First-principles data

An O atom (bonded to 3 In at 2.04 to 2.15 Å) in am-In₂O₃ (pristine, quenched model 2) was studied in HSE06 on r2SCAN geometries (remark: such values missed their lab check; a learned potential made the glass), where its ¹⁷O QCC (C_Q) equals 5.51 MHz.
Within transition-state theory on rev-vdW-DF2//r2SCAN+rVV10, the reaction Be (adatom) + Ga (top layer) → Be (top layer) + Ga (adatom) (an adatom's exchange into the top layer) on clean GaP(110) surface (slab model with a 1.25 nm² lateral cell) (remark: not checked against measurements) is found to have a decadic logarithm of the kinetic constant in 1/s for an intermediate crossing the barrier at 400 °C of 8.0, a decadic logarithm of the kinetic constant in 1/s for an intermediate crossing the barrier at 550 °C of 8.9 and a decadic logarithm of the kinetic constant in 1/s for an intermediate crossing the barrier at 700 °C of 9.5.